First-principles data

crystal & space group & system & method & remark & result & measured \\
\hline
MoW3(0001) surface & R-3m, #166 & 4.6 Å slab & PBEsol & doubtful & density of states within about 0.2 eV of the Fermi energy 0.657 states/eV per atom & - \\
Bi2Te3-type diindium tritelluride & - & two-dimensional crystal, 2L & PBE & - & electron work function 5.18 eV & - \\
9R lithium metal & R-3m, #166 & Sc on a lattice site (site 2 of 2), 1 in every 48 substituted & PBEsol & - & lattice parameter a 3.076 angstrom; cell parameter along the c axis 22.41 angstrom; mean dopant-site bond length (CN = 12) 3.112 angstrom; relative change in volume per atom -0.044 % & - \\
CuPt-ordered InGaAs2(11-20) surface & R3m, #160 & 6.2 Å slab & HSE06 & - & electron affinity (EA) 4.40 eV & - \\
Ni2Co2Fe(100) surface & C2/m, #12 & 7.1 Å slab & PBEsol & - & surface energy per unit area 2.88 J m⁻² & - \\
NaAsF6 & - & (001) film, about 8 Å thick (on the ordered crystal's own axes), with Cl for the outermost F & HSE06 & - & valence band maximum below the vacuum level 9.35 eV & - \\
Sn2SiGeO8 & P1 & - & PBEsol+D3(BJ) & - & calculated energy band gap 2.77 eV & - \\
MoWTe2S2 & - & two-dimensional crystal & LDA & - & valence band maximum below the vacuum level 5.21 eV & - \\
Sr2SbCl & P3m1, #156 & neutral Sr monovacancy (6-fold site), supercell size: 36 atoms & PBEsol & - & average outward displacement of the defect's nearest neighbors 0.421 angstrom; maximum change in position of a host atom 0.873 angstrom & - \\
α-quartz germania(0001) surface & P3221, #154 & 11.3 Å slab & HSE06@PBE & - & calculated energy band gap 4.93 eV & bulk GeO2 (hexagonal, quartz type, P3121): band gap 6.6 eV \\
Hf2CN & P4/mmm, #123 & S incorporated on the N sublattice, 12.5% S doping & r²SCAN & - & density of states within about 0.4 eV of the Fermi energy 0.213 states/eV per atom & - \\
wurtzite MgTe & P63mc & (10-10) surface, 7.9 Å film & PBEsol & - & electron affinity (EA) 3.41 eV & - \\